First-principles data

[PBE] half-Heusler ZrCoSb, Si_Sb, sublattice concentration 1/8 (remark: doubtful): net spin magnetic moment per cell = 0.345 Bohr magnetons, largest local magnetic moment (spin contribution) = 0.048 Bohr magnetons